Calculated properties

| compound | system | functional | remark | shift in the average of the top and bottom electron barriers on switching the polarization from down to up [eV] |
|---|---|---|---|---|
| short-circuited TiN(111)/Hf0.5Zr0.5O2(001)/TiN(111) capacitor with a polar Pca2_1 film and Ti-terminated electrodes | 8 cation planes thick, ordered alloy, rock-salt TiN strained to fit the film, abrupt single-domain model, polarization counted from cubic fluorite, with Hf in place of all the outermost cations at its top interface | TASK on r²SCAN+rVV10 geometries | not checked against measurements | 0.41 |